Task: estimate the PBE+D3(BJ) result for trigonal copper gallium oxide (space group P3m1, #156) (-0.5% biaxial strain in the (0001) plane).
Answer: magnetic moment 0.03 μB per atom

Task: estimate the r2SCAN result for orthorhombic Ba2YV3O8 (space group Cmmm, #65).
Answer: magnetic moment 0.43 μB per atom